According to r2SCAN, ZrNi₂Si₂(101) (space group I4/mmm) (outermost layer Zr, subsurface Ni and, on the other side, outermost layer Ni, subsurface Si) has an avg. surface energy γs of 2.37 J/m² and a directionally averaged mean tensile surface stress f of 0.7 N/m.
At the r2SCAN with HSE06 band edges level, Cl_O in M-yttrium tantalate (site 8f at 0.16 0.29 0.66) (remark: further charges may be stable) shows a no-phonon line energy for hole trapping by the defect in charge state 0 of 4.26 eV, an E_rel (h⁺ capture at q = 0) of 1.02 eV, a mean phonon energy of the q → q + 1 hole-capture transition with q = 0 of 66 meV, a lower bound on the Huang–Rhys factor S for hole capture in charge state 0 of 15.6, a classical barrier for nonradiative hole capture in charge state 0 of 2.55 eV and a photoluminescence peak energy for radiative recombination of a valence-band hole with the defect in charge state 0 of 3.23 eV.
According to r2SCAN, the (110) surface of Cr3Si4 (space group I4/mmm) (ending in Cr3Si4 over Cr3Si4) has a specific surface energy of 1.93 J/m².
According to r2SCAN, Ba₂TmCu₃O₆(102) (space group P4/mmm) (outermost layer O, subsurface Cu (out of CuO), O and Ba, from the bulk band edges) (remark: 4f levels left out) has an EA of 3.83 eV.
According to r2SCAN+rVV10, the (10-14) surface of TlBiTe2 (space group R-3m) (ending in Te over TlBi, from the bulk band edges) has an EA of 4.13 eV.
According to HSE06, IrV₃O₉(001) (space group C2/c) (outermost layer a half-occupied layer of IrO, subsurface O, from the bulk band edges) has an IP of 6.61 eV.
At the r2SCAN level, ScTi₄N₅(011) (space group Immm) (outermost layer a half-occupied layer of N, subsurface Ti, N, Ti, N and Sc) shows a specific surface energy of 1.91 J/m².
At the HSE06 level, Ca on Ga's site next to Ti on Ga's site in β-Ga2O3 (space group C2/m) shows a binding energy (Fermi level at the host's own trapped hole's level, energy released on pairing) of 0.21 eV, a binding energy (EF = Ev + Eg/2, energy released on pairing) of 0.70 eV, a binding energy (n-type limit, EF = Ec, energy released on pairing) of 0.04 eV and a binding energy (neutral pair from neutral constituents, energy released on pairing) of 3.46 eV.
According to r2SCAN+rVV10, Hg₂BeTe₃(010) (space group Cmc2₁) (outermost layer Te, subsurface Be) has an azimuthally averaged tensile surface stress of 0.1 N/m.
According to DD-RSH-CAM, F_O in NaPO₃ (sodium metaphosphate) (space group P1̄) (site 2i at 0.13 0.73 0.51) has a (+/−) defect level above the top of the valence band of 6.94 eV and a (+/−) defect level below the bottom of the conduction band of 3.49 eV.
According to r2SCAN with HSE06 band edges, Cu_Zn in thortveitite-type zinc pyrophosphate has a no. of unpaired electrons for defect charge +1 of 0.00, a no. of unpaired electrons for defect charge 0 of 1 and a no. of unpaired electrons for defect charge -1 of 0.00.
According to r2SCAN, a (011) slab of SrP₂O₆ (strontium metaphosphate) (space group P2₁/c) (outermost layer a half-occupied layer of O, subsurface O, PO, a half-occupied layer of O and O) has a Δz of surface O (positive away from the slab center) of -0.10 Å.
At the r2SCAN+rVV10 with HSE06 band edges level, O_Te in ZrGeTe₄ (space group Cmc2₁) (site 4a at 0 0.22 0.42, in the growth that favours it most) shows a formation energy at the VBM for charge state 0 of 1.69 eV.
According to r2SCAN on a learned potential's paths, O vacancy diffusion in Pb₄ZrTi₃O₁₂ (PZT 25/75) (space group I4mm) (ion charge: -2, path: the easiest) has a migration energy barrier of 0.66 eV.
At the r2SCAN level, KAlAs₂O₇(010) (space group P1̄) (outermost layer a half-occupied layer of K₂O₂, subsurface AsO) shows an avg. surface energy γs of 0.51 J/m², an energy of filled surface states above the top of the valence band of 0.39 eV and a directionally averaged mean tensile surface stress f of 0.8 N/m.
According to HSE06, Sn_In in orthorhombic lanthanum indate (remark: further charges may be stable) has a (+/0) defect level above the top of the valence band of 4.29 eV and a donor ionization energy (+/0) of 0.01 eV.
At the r2SCAN with HSE06 band edges level, N_O in Y₂MoO₃(SeO₃)₃ (space group P1̄) (site 2i at 0.08 0.6 0.38) shows a (+/0) defect level above the top of the valence band of 1.43 eV, a donor ionization energy (+/0) of 2.75 eV, an acceptor ionization energy (0/−) of 1.95 eV and a (0/−) defect level below the bottom of the conduction band of 2.23 eV.
According to HSE06, the Mg_Al-Sc_Al complex in AlN (aluminum nitride) has a net spin moment at charge 0 of 1 μ_B and a net spin moment at charge -1 of 0 μ_B.
At the r2SCAN with HSE06 band edges level, V_In in In₂AlN₃ (space group Cmc2₁) (remark: further charges may be stable) shows a zero-phonon line for electron capture in charge state +3 of 1.14 eV, a Franck–Condon shift for electron capture at charge +3 of 0.83 eV, a mean phonon energy ħω for electron capture at q = +3 of 50 meV and a classical electron capture barrier ΔEb (initial charge +3) of 0.03 eV.
At the HSE06 level, Al_Sb in wurtzite aluminum antimonide shows a (−/2−) defect level above the top of the valence band of 0.83 eV and a (−/2−) defect level below the bottom of the conduction band of 0.81 eV.
At the r2SCAN with HSE06 band edges level, Hᵢ in Ag₂InGaO₄ (space group P3̄m1) (in equilibrium with the phases into which the crystal would decompose) shows a formation energy (EF = Eg/2) of 1.09 eV.
At the r2SCAN level, Sr₃Cu₂Fe₂O₅Se₂(001) (space group I4/mmm) (outermost layer a half-occupied layer of Cu, subsurface Se, from the bulk band edges) shows an IP of 4.91 eV.
At the HSE06 level, a (201̄) slab of Sn₂O₃ (tin sesquioxide) (space group C2/m) (outermost layer Sn, subsurface O, from the bulk band edges) shows an IP of 5.49 eV.
According to r2SCAN, a (101̄) slab of BaSiO₃ (barium metasilicate) (space group C2/c) (outermost layer O, subsurface Ba) has an energy of filled surface states above the top of the valence band of 0.62 eV and an azimuthally averaged tensile surface stress of 0.5 N/m.
According to r2SCAN, Fe₂CuGe₂(001) (space group Pmma) (outermost layer Ge, subsurface 2 Fe) has a workfunction of 4.58 eV.
At the r2SCAN with HSE06 band edges level, La_Ca in Ca₃SbBO₃ (space group P6₃/mmc) (site 2b at 0 0 0.25) (remark: further charges may be stable) shows a no. of unpaired electrons for defect charge +1 of 0.00 and a no. of unpaired electrons for defect charge 0 of 1.
According to r2SCAN with HSE06 band edges, V_S in CuBS₂ (space group I4̄2d) (remark: further charges may be stable) has a (2+/0) defect level above the top of the valence band of 0.77 eV, a (2+/0) defect level below the bottom of the conduction band of 1.99 eV, an acceptor ionization energy (0/−) of 1.56 eV, a (0/−) defect level below the bottom of the conduction band of 1.20 eV, a (−/2−) defect level above the top of the valence band of 2.29 eV and a (−/2−) defect level below the bottom of the conduction band of 0.47 eV.
At the PBE0 level, the C_O-Mg_Si complex in α-quartz silica (space group P3₂21) (remark: C_O–Mg_Si(-3) may not be converged) shows a (2−/3−) defect level above the top of the valence band of 6.85 eV.
At the r2SCAN level, CoAlSi(001) (space group P2₁/m) (outermost layer Al, subsurface CoSi) shows a Δz of surface Al (positive away from the slab center) of -0.07 Å.
According to r2SCAN+rVV10, Tl₂Cu₂Hf₃Se₈(201̄) (space group C2/m) (outermost layer Tl, subsurface Se) has a Δz of surface Tl (positive away from the slab center) of -0.39 Å.
At the r2SCAN level, the (100) surface of VWO4 (space group Cmmm) (ending in O over VWO2) shows a specific surface energy of 1.01 J/m².
At the r2SCAN+rVV10 level, InSn₂Sb(112) (space group I4̄2d) (outermost layer InSb, subsurface 2 Sn) shows a workfunction of 4.13 eV.